Computed values

Neutral Vac(Cu) in cubic CuS2 (copper disulphide) (Pa-3) (24-atom simulation cell) was studied in DFT (LDA) (remark: doubtful: the average over energy may be far from the value at the Fermi level itself, and can even change the other way), where its density of states within about 0.4 eV of the Fermi level equals 0.490 states/eV per atom.
Within r2SCAN+D3(BJ)-ATM, the (101) tetragonal Rb2VCl4Br2 surface (I4/mmm) (11.5 Å slab) is found to have an ionization potential of 6.07 eV.
C(N) (5-fold site) in monoclinic Li4Sr3Ge2N6 (C2/m) (1 of 18 replaced) was studied in DFT-PBEsol, where its substitution energy equals 3.18 eV.
Within DFT-r2SCAN, tetragonal Mn4Fe2GeSi (P-4m2) is found to have a density of states within about 0.4 eV of the Fermi level of 0.666 states/eV per atom, a spin polarisation near the Fermi level of -3.93 % and a largest spin moment on one atom of 3.283 μB.